First-principles data

When CaPb2Cl6 (P-62m) is calculated with r2SCAN+rVV10, the frequency of the lowest-lying optical mode is 25 cm-1 and the highest phonon frequency is 255 cm-1. We ran r2SCAN+rVV10 on brannerite-type ZnV2O6 (C2/m) and found that its frequency of the lowest-lying optical mode is 78 cm-1, its top of the phonon spectrum at Γ with the LO–TO correction applied is 975 cm-1 and its total hyperbolic bandwidth is 673 cm-1. When lithium hexafluoroarsenate (R$\bar{3}$) is calculated with r2SCAN+rVV10, the frequency of the lowest-lying optical mode is 126 cm-1, the top of the phonon spectrum at Γ with the LO–TO correction applied is 759 cm-1 and the frequency of Li vibrating in phase with its periodic images is 343 cm-1. When bismuth telluride chloride (Pnma) is calculated with r2SCAN+rVV10, the frequency of the lowest-lying optical mode is 28 cm-1 and the top of the phonon spectrum at Γ with the LO–TO correction applied is 193 cm-1. When lead(II) selenide (Cmcm) is calculated with r2SCAN+rVV10, the frequency of the lowest-lying optical mode is 19 cm-1, the top of the phonon spectrum at Γ with the LO–TO correction applied is 170 cm-1 and the total hyperbolic bandwidth is 133 cm-1. When Cs$_{2}$KBiCl$_{6}$ (R$\bar{3}$) is calculated with r2SCAN+rVV10, the frequency of the lowest-lying optical mode is 17 cm-1 and the highest phonon frequency is 271 cm-1. When hexagonal LaBr3 (P63/m) is calculated with r2SCAN+rVV10, the frequency of the lowest-lying optical mode is 74 cm-1 and the highest phonon frequency is 189 cm-1. When orthorhombic TlPSe2S (Cmmm) is calculated with r2SCAN+rVV10, the frequency of the lowest-lying optical mode is 29 cm-1, the top of the phonon spectrum at Γ with the LO–TO correction applied is 540 cm-1 and the frequency of Tl vibrating in phase with its periodic images is 48 cm-1. We ran r2SCAN+rVV10 on strontium iodide (Fm$\bar{3}$m) and found that its frequency of the lowest-lying optical mode is 88 cm-1 and its highest phonon frequency is 138 cm-1. When ScVC2 (P-6m2) is calculated with DFT (r2SCAN), the frequency of the lowest-lying optical mode is 276 cm-1, the frequency of the highest optical mode at q = 0 neglecting LO–TO splitting is 771 cm-1 and the root-mean-square vibrational frequency is 451 cm-1. We ran r2SCAN+rVV10 on ZrOF$_{2}$·6H$_{2}$O (P2/m) and found that its frequency of the lowest-lying optical mode is 43 cm-1 and its top of the phonon spectrum at Γ with the LO–TO correction applied is 3500 cm-1. When LiZrNSe (Pmmn) is calculated with r2SCAN+rVV10, the frequency of the lowest-lying optical mode is 81 cm-1, the top of the phonon spectrum at Γ with the LO–TO correction applied is 689 cm-1 and the total hyperbolic bandwidth is 461 cm-1. We ran r2SCAN+rVV10 on MgBe2Cl6 (C2/m) and found that its frequency of the lowest-lying optical mode is 77 cm-1, its top of the phonon spectrum at Γ with the LO–TO correction applied is 680 cm-1, its total hyperbolic bandwidth is 301 cm-1 and its lowest polar phonon frequency is 103 cm-1. When CdBe$_{2}$Br$_{6}$ (Pmm2) is calculated with r2SCAN+rVV10, the frequency of the lowest-lying optical mode is 20 cm-1, the top of the phonon spectrum at Γ with the LO–TO correction applied is 580 cm-1 and the total hyperbolic bandwidth is 209 cm-1. We ran r2SCAN+rVV10 on KPaO3 (Pnma) and found that its frequency of the lowest-lying optical mode is 34 cm-1, its top of the phonon spectrum at Γ with the LO–TO correction applied is 826 cm-1 and its frequency of K vibrating in phase with its periodic images is 129 cm-1. When Bi2Se3 (Cm) is calculated with r2SCAN+rVV10, the frequency of the lowest-lying optical mode is 22 cm-1 and the top of the phonon spectrum at Γ with the LO–TO correction applied is 181 cm-1. We ran r2SCAN+rVV10 on Cs$_{2}$SrI$_{4}$ (I4/mmm) and found that its frequency of the lowest-lying optical mode is 37 cm-1 and its highest phonon frequency is 119 cm-1. We ran r2SCAN+rVV10 on Cs2Hg3Sn2S8 (P-1) and found that its frequency of the lowest-lying optical mode is 27 cm-1 and its top of the phonon spectrum at Γ with the LO–TO correction applied is 371 cm-1. When Ta3O7F (Cmm2) is calculated with r2SCAN+rVV10, the frequency of the lowest-lying optical mode is 30 cm-1 and the top of the phonon spectrum at Γ with the LO–TO correction applied is 976 cm-1. We ran r2SCAN+rVV10 on Cs$_{2}$PdAs$_{2}$ (Cmcm) and found that its frequency of the lowest-lying optical mode is 42 cm-1 and its top of the phonon spectrum at Γ with the LO–TO correction applied is 290 cm-1. We ran r2SCAN+rVV10 on TlSb5S8 (Pc) and found that its frequency of the lowest-lying optical mode is 23 cm-1 and its top of the phonon spectrum at Γ with the LO–TO correction applied is 355 cm-1. We ran r2SCAN+rVV10 on LaBrCl$_{2}$ (P2$_{1}$/m) and found that its frequency of the lowest-lying optical mode is 80 cm-1 and its highest phonon frequency is 256 cm-1. When rorisite (CaClF) (P4/nmm) is calculated with r2SCAN+rVV10, the frequency of the lowest-lying optical mode is 153 cm-1 and the wavenumber span over which the real part of the dielectric function ε$_{1}$ is negative, within 30 to 330 cm⁻¹ is 12 cm-1. When NbO$_{2}$(ClO$_{2}$) (Pc) is calculated with r2SCAN+rVV10, the frequency of the lowest-lying optical mode is 46 cm-1, the top of the phonon spectrum at Γ with the LO–TO correction applied is 919 cm-1, the total hyperbolic bandwidth is 605 cm-1 and the lowest polar phonon frequency is 66 cm-1.